| formula | system | method | remark | initial-state O 1s binding energy relative to the average for oxygen in the defect-free film [eV] | O 1s binding energy shift without final-state effects, relative to the same atom in the absence of the defect [eV] |
|---|---|---|---|---|---|
| amorphous InGaZnO<sub>4</sub> quenched at 270 K/ps | O atom (bonded to 2 In, 1 Ga and 1 Zn; 3.50 Å from the defect) at an O vacancy (charge +2; the missing O was bonded to 3 In and 1 Zn; nearest metals In at 1.8 Å, Zn at 2.2 Å, In at 2.4 Å, In at 2.6 Å and Zn at 3.3 Å) | r2SCAN | not checked against measurements; a learned potential made the glass; includes a lasting rearrangement of the glass; without the cell's charged background, about 0.2 eV higher per unit of positive charge; with the core hole its sign may differ | 0.47 | -0.16 |